compound & system & theory & remark & result \\
\hline
Si & Tc interstitial, charge -1, spin 1, about Td symmetry, nucleus: Si with 4 Si at 2.35 to 2.36 Å, 4.49 Å from the atom with the most spin, mean of 12 alike & HSE & sensitive to the k-mesh; the isotropic part lacks core polarization & principal ²⁹Si hyperfine value (smallest in size) -11.3 MHz; principal ²⁹Si hyperfine value (middle in size) -11.5 MHz; principal ²⁹Si hyperfine value (largest in size) -12.5 MHz \\
aqueous cleavage of the Si-O bond of SiF2-O in the ring SiF2O(SiH2O)2 (a cluster model of strained SiO2) by acid hydrolysis with H3O⁺ & 3 additional explicit water molecules, 1 M etchant, associative mechanism & ωB97M-V/SMD//B3LYP-D4 & this method missed its lab check; probably too high, as the hydronium must stay beside the bond & electronic energy of the product complex relative to the separated reactants -27.0 kJ/mol \\
IrSi deposition on the Si-terminated (011) face of IrSi (indexed with b < a < c) by thermal ALD with successive exposures to (η5-cyclopentadienyl)bis(η2-ethene)iridium(I) and SiH$_{3}$Cl & doses: 10 Pa for 2 s then 100 Pa for 10 s, with 5 s purges & a mean-field microkinetic model on rev-vdW-DF2 (worse than guessing on published processes) & this model missed its lab check; growth from the precursor alone may be false; the model has no sink for the precursor's carbon, so any that stays limits growth; some by-products' volatility is assumed; no growth of IrSi, with solid SiC favoured; that may be false, as this functional puts deposition too far uphill & net Ir growth per cycle (100 °C) 0.00 atoms/nm²; net Si growth per cycle (100 °C) 0.00 atoms/nm² \\
wz-GaN:Sr,Sn with 25% Sr and 25% Sn as percentages of all cation sites & σ = 0, single SQS configuration, Ga$_{24}$Sr$_{12}$Sn$_{12}$N$_{48}$ & r2SCAN+rVV10 & - & mean Bader charge of Ga 1.62 e; mean Bader charge of Sr 1.45 e; mean Bader charge of Sn 1.94 e; mean Bader charge of N -1.66 e \\
the aqueous equilibrium [Ga(H2O)6]³⁺ + C4H5NO4²⁻ ⇌ [Ga(C4H5NO4)(H2O)3]⁺ + 3 H2O & ligand, in any protonation state: iminodiacetate & r2SCAN-D4/SMD//B3LYP-D4 with no outer waters & the same calculation in ωB97M-V/SMD missed its lab check; the method's mean absolute error on like measurements is 8.8 log units & log10 of the binding constant at 25 °C 33.8 \\
dissociative electron capture by gaseous ZnHBr to give ZnBr⁻ and atomic hydrogen & - & B2GP-PLYP-D3(BJ)//ωB97X-D3(BJ) & not checked against measurements & thermochemical threshold energy at 0 K 1.04 eV \\
amorphous InGaZnO$_{4}$ generated with a cooling rate of 270 K/ps & hydroxyl's O at interstitial H (charge -1; with two electrons trapped on metals) & HSE06 ΔSCF on r2SCAN geometries & a learned potential made the glass; some sites may ionize in a larger cell; some sites aren't minima in HSE06; most sites include a lasting rearrangement of the glass; most sites are probably less stable than at charge +1 & scatter (1σ) of the core-level O 1s binding-energy shift (over 32 sites) 0.55 eV \\
OH-terminated amorphous Al$_{2}$O$_{3}$ (7.2 OH nm⁻²) & trimethylaluminium adsorbed on a full inhibitor layer of bis(dimethylamino)dimethylsilane (bound by SiMe2(NMe2)2 + H* → SiC4H12N* + C2H7N; 1.8 per nm²), less one molecule per cell,, cell footprint 1.11 nm² & rev-vdW-DF2//r2SCAN+rVV10 & not checked against measurements; includes a rearrangement of the surface; one patch of a glass that a learned potential made; the slab has a lower form & molecular adsorption energy (negative if bound) -1.57 eV \\
gaseous RuH(CO) & name: carbonylhydridoruthenium & r2SCAN-D4//ωB97X-D3(BJ) & not checked against measurements; a ground state's spin is unsure & adiabatic electron affinity 0.68 eV; anion vertical detachment energy 1.59 eV \\
gaseous SnCl3(NHMe)⁻ & doublet, anion of: trichloro(methylamido)tin & ωB97X-D3(BJ) & - & shortest Sn-Cl distance (center to ligand) 2.423 Å; longest Sn-Cl distance (center to ligand) 2.517 Å; Sn-N distance 2.034 Å; smallest Cl-Sn-Cl angle 101 degrees; largest Cl-Sn-Cl angle 154 degrees; smallest Cl-Sn-N angle 92 degrees \\
symmetrical Σ83 tilt boundary in f.c.c. gold with boundary plane (119) and misorientation axis [1-10] & - & GGA-PBEsol & not checked against measurements; a lower structure may exist; the work of separation may be too high; may not be converged; may depend on the cell's size & work of separation 2.05 J/m² \\
a-SiO$_{2}$ (normal density, bond-switching model) & one CH4 molecule & r2SCAN on r2SCAN+rVV10 geometries & not checked against measurements; the glass is a bond-switching model & barrier to permeation (highest point of the easiest path through the glass, relative to the free gas, median over 5 cells) 1.61 eV; barrier to diffusion (highest point of the easiest path through the glass, relative to the lowest site, median over 5 cells) 1.65 eV \\